r2SCAN+rVV10 gives Zn2Zr3Hf (#99) (fixed HfZr3Cu2 cell) a N(E) within ~0.2 eV of E_F of 0.856 states/eV per atom.